With HSE06 hybrid DFT, we obtain for the Pd_Al defect in alpha-Al2O3 (charge -1, spin 1, about C3 symmetry, nucleus: Al with 6 O at 1.84 to 2.01 Å, 2.8 Å from the atom with the most spin, mean of 3 alike) a ²⁷Al quadrupolar coupling constant of -1.69 MHz, an electric field gradient asymmetry parameter of 0.59, a Voronoi spin population of the atom of -0.003 electrons, a s-orbital spin population in the atom's PAW sphere of -0.001 electrons, an integrated p spin density inside the atomic PAW sphere of -0.001 electrons and a d-projected spin magnetization within the atom's PAW sphere of -0.001 electrons.

Calculations on Zn_Al-V_N in aluminum nitride (AlN) (charge -1, spin 1/2, about Cs symmetry, nucleus: Al with 4 N at 1.87 to 1.90 Å, 5.9 Å from the atom with the most spin, mean of 2 alike) with r2SCAN on HSE06 geometries yield a ²⁷Al quadrupolar coupling constant of 2.52 MHz and a Voronoi spin population of the atom of 0.007 electrons.